Simulation summary

| Formula | Functional | Mean atomic volume [Å3/atom] |
|---|---|---|
| luzonite-type InGa3N4 | DFT (PBEsol) | 12.3 |